Computed values

Task: estimate the r2SCAN result for a La-on-Ge substitution in hexagonal GeO$_2$ (remark: this charge state isn't settled).
Answer: distance from the La atom to its nearest neighbour, O (charge -1) 2.24 Å and displacement of the La atom from the lattice site (charge -1) 0.34 Å

Q: What does DD-RSH-CAM give for a La-on-Ga substitution in corundum-type Ga$_2$O$_3$?
A: The distance from the La atom to its nearest neighbour, O (charge +3) is 2.22 Å, the displacement of the La atom from the lattice site (charge +3) is 0.61 Å, the distance from the La atom to its nearest neighbour, O (charge +1) is 2.20 Å, the displacement of the La atom from the lattice site (charge +1) is 0.51 Å, the distance from the La atom to its nearest neighbour, O (charge 0) is 2.18 Å and the displacement of the La atom from the lattice site (charge 0) is 0.49 Å.

Task: estimate the HSE06 result for a La-on-Ti substitution in rutile (O$_2$Ti).
Answer: distance from the La atom to its nearest neighbour, O (charge +1) 2.23 Å, displacement of the La atom from the lattice site (charge +1) 0.58 Å, distance from the La atom to its nearest neighbour, O (charge -1) 2.22 Å and displacement of the La atom from the lattice site (charge -1) 0.35 Å

Q: What does r2SCAN give for a La-on-Hf substitution in m-HfO$_2$?
A: The distance from the La atom to its nearest neighbour, O (charge +1) is 2.23 Å, the displacement of the La atom from the lattice site (charge +1) is 0.12 Å, the distance from the La atom to its nearest neighbour, O (charge 0) is 2.22 Å and the displacement of the La atom from the lattice site (charge 0) is 0.13 Å.

Task: estimate the HSE06 result for a La-on-W substitution in O$_3$W [P2$_1$/c] (remark: this charge state isn't settled).
Answer: distance from the La atom to its nearest neighbour, O (charge -3) 2.21 Å and displacement of the La atom from the lattice site (charge -3) 0.16 Å

Q: What does DD-RSH-CAM give for a La-on-Sn substitution in romarchite (OSn)?
A: The distance from the La atom to its nearest neighbour, O (charge +1) is 2.33 Å and the displacement of the La atom from the lattice site (charge +1) is 0.07 Å.

Task: estimate the HSE06 result for a La-on-Y substitution in trigonal FOY (remark: this charge state isn't settled).
Answer: distance from the La atom to its nearest neighbour, O (charge -2) 2.36 Å and displacement of the La atom from the lattice site (charge -2) 0.11 Å

Task: estimate the r2SCAN result for La on Si's site in HfSiO4 [I41/amd].
Answer: distance from the La atom to its nearest neighbour, O (charge -1) 2.14 Å and displacement of the La atom from the lattice site (charge -1) 0.68 Å

Task: estimate the r2SCAN result for a La-on-Ti substitution in cubic O$_3$SrTi [Pm$\bar{3}$m].
Answer: distance from the La atom to its nearest neighbour, O (charge +1) 2.21 Å, displacement of the La atom from the lattice site (charge +1) 0.43 Å, distance from the La atom to its nearest neighbour, O (charge -1) 2.22 Å and displacement of the La atom from the lattice site (charge -1) 0.02 Å

Task: estimate the r2SCAN result for a La-on-Ti substitution in O$_6$Pb$_2$TiZr [R3m] (remark: this charge state isn't settled).
Answer: distance from the La atom to its nearest neighbour, O (charge +3) 2.20 Å, displacement of the La atom from the lattice site (charge +3) 0.09 Å, distance from the La atom to its nearest neighbour, O (charge 0) 2.25 Å, displacement of the La atom from the lattice site (charge 0) 0.09 Å, distance from the La atom to its nearest neighbour, O (charge -1) 2.26 Å and displacement of the La atom from the lattice site (charge -1) 0.08 Å

Task: estimate the HSE06 result for a La-on-Zr substitution in HfO$_4$Zr [P2$_1$] (chemically ordered alloy).
Answer: distance from the La atom to its nearest neighbour, O (charge +1) 2.20 Å, displacement of the La atom from the lattice site (charge +1) 0.25 Å, distance from the La atom to its nearest neighbour, O (charge 0) 2.30 Å, displacement of the La atom from the lattice site (charge 0) 0.16 Å, distance from the La atom to its nearest neighbour, O (charge -1) 2.22 Å and displacement of the La atom from the lattice site (charge -1) 0.13 Å

Q: What does DD-RSH-CAM give for a La-on-Ce substitution in cubic CeO$_2$?
A: The distance from the La atom to its nearest neighbour, O (charge -1) is 2.47 Å and the displacement of the La atom from the lattice site (charge -1) is 0.00 Å.